Compound & Space group & Method & ΔE$_f$ [eV/atom] \\
\hline
VPd$_4$Cu & Pmmm, #47 & r2SCAN & -0.19 \\
MnAmSe3 & Cmcm & r2SCAN & -1.28 \\
Pb$_4$SiO$_4$Br$_4$ & P2$_1$/c, #14 & r2SCAN & -1.63 \\
LaRh$_2$Ga$_9$ & P6/mmm, #191 & r2SCAN & -0.46 \\
NaFe(TeO3)2 & Pbca & r²SCAN+U & -1.48 \\
MnRhO4 & I41md & r²SCAN+U & -1.42 \\
ZrTiTe$_3$ & P2$_1$/m, #11 & r²SCAN+rVV10 & -0.97 \\
AmTl$_9$Po$_6$ & I4/m, #87 & r²SCAN+rVV10 & -0.41 \\